First-principles data

delta′-niobium mononitride
functional: LDA
lowest optical-branch frequency at the BZ center (negative for an imaginary mode): 183.6 cm⁻¹

SiCO4 (C2)
functional: SevenNet-l3i5 (machine-learned potential)
lowest optical-branch frequency at the BZ center (negative for an imaginary mode): -96.82 cm⁻¹

Mg2ZnO3 (Immm), +1% biaxial strain in the (010) plane
functional: PBE
lowest optical-branch frequency at the BZ center (negative for an imaginary mode): 131.5 cm⁻¹
mean clamped-ion dielectric constant: 3.843

L10 FePd (P4/mmm)
functional: r2SCAN
lowest optical-branch frequency at the BZ center (negative for an imaginary mode): 166.9 cm⁻¹